yttrium tungsten oxide (YWO4) in C2/c, neutral hydrogen at an interstitial site (H_{i}), 24-atom cell | OFR2 | DOS within ~0.4 eV of EF 0.303 states/eV per atom
Nb3Ir in Pm-3n | vdW-DF2 | DOS within ~0.4 eV of EF 0.899 states/eV per atom
tantalum manganese selenide (Ta2MnSe4) in P-1, tungsten dopant on a manganese site (W_{Mn}), 1 in 4 | r²SCAN-L | DOS within ~0.4 eV of EF 0.363 states/eV per atom | spin polarisation near the Fermi level -1.25 % | net μ_spin per cell 3.384 Bohr magnetons | maximum site-projected spin moment 4.032 Bohr magnetons
Sb4Se3 in R-3m, tellurium dopant on a selenium site (Te_{Se}) (site 3 of 3), 16.7% Te | r²SCAN+D3(BJ) | DOS within ~0.4 eV of EF 0.098 states/eV per atom